Computed values

When TiP-type ZrAs [P6₃/mmc] is calculated with r2SCAN+rVV10, the volumetric mass density is 6.79 g/cm³, the E_hull (compound itself excluded from the hull) is -210 meV atom⁻¹, the cohesive energy per atom is 5.87 eV per atom and the N(EF) is 0.33 per eV per atom. We ran r2SCAN on a (110) slab of La₂WN₃ [Immm] and found that its work function φ is 2.86 eV. When a (101̄1) slab of BaAu₂ [P6/mmm] is calculated with r2SCAN, the γ_surf is 0.52 J/m^2. When a (112̄1) slab of MoAlSi [P3₂12] is calculated with PET-MAD, on structures that it relaxed and DFT didn't (remark: on (11−21), with the saddle 0.50 eV below the gas), the dissociative adsorption barrier of gas-phase H₂O (MLIP, on MLIP-relaxed structures) is 0.00 eV. We ran HSE06, as a correction to r2SCAN+rVV10 on a (210) slab of Cd₄MnTe₅ [I4̄] and found that its ionization energy (HSE06) is 5.84 eV and its depth of the HSE06 conduction band edge below the vacuum level at the most stable surface is 3.91 eV. When Mo3Al2Si4 [C2] is calculated with PBEsol, the average formation energy E_f for a vacancy set is 2.64 eV. When YNiAl₄Ge₂ [R3̄m] is calculated with PBEsol, the volume is 18.2 Å³ per atom. When a (103) slab of SrRhPtSn₂ [P4/nmm] is calculated with r2SCAN, the γ_surf is 0.96 J/m^2. When La₁₁Rh₄In₉ [Cmmm] is calculated with PBEsol, the ΔEf is -0.64 eV per atom. We ran r2SCAN on a (201) slab of tetragonal Ba₂CoSi₂O₇ (remark: perhaps lowered by a distortion) and found that its γ_surf is 0.86 J/m^2. When a (210) slab of TaNiGe [Pnma] (without spin polarization) is calculated with r2SCAN, the work function φ is 4.60 eV. We ran r2SCAN on Ca₆HfO₈ [Fm3̄m] and found that its volumetric mass density is 4.20 g/cm³, its E_hull (compound itself excluded from the hull) is 12 meV atom⁻¹ and its cohesive energy per atom is 6.12 eV per atom. We ran r2SCAN+D4 on HfTaSe4 [C2/m] and found that its exfoliation energy normalised by in-plane area is 16.2 meV/Å² and its exfoliation energy excluding the vdW contribution is 5.06 meV/Å². We ran r2SCAN on Pd5Cd2Tl [I4/mmm] and found that its modulus of rigidity (G) is 42 GPa and its modulus of elasticity is 115 GPa. When Ti5Al2CN2 [R-3m] is calculated with HSE06, the calculated energy gap is 0.00 eV. When Ca₇CrTa₃₂O₈₈ [C2] is calculated with r2SCAN (remark: the magnetic order is undecided), the maximum magnetic moment on an individual atom is 3.12 Bohr magnetons and the magnetization is 0.03 T.